Calculated properties

Within RPBE//rev-vdW-DF2, iridium deposition via IrH(PF3)4(g) + 2 O2(g) → Ir(s) + 4 POF3(g) + 1/2 H2(g) (remark: this method missed its lab check, putting depositions too far uphill) is found to have a reaction energy (electronic) of -8.57 eV, a Gibbs reaction energy at 200 °C, all gases at 1 bar each of -9.39 eV, a Gibbs reaction energy at 300 °C, all gases at 1 bar each of -9.56 eV and a Gibbs reaction energy at 400 °C, all gases at 1 bar each of -9.71 eV.
adsorbed CH3CH2CH3 on N/Ti-terminated TiN(100) was studied in detailed balance with unit sticking on optB88-vdW//rev-vdW-DF2 (remark: the same calculation in rev-vdW-DF2 missed its lab check on binding energies), where its base-10 logarithm of the desorption rate constant in s⁻¹ at 200 °C equals 11.1, its base-10 logarithm of the desorption rate constant in s⁻¹ at 300 °C equals 11.7 and its base-10 logarithm of the desorption rate constant in s⁻¹ at 400 °C equals 12.2.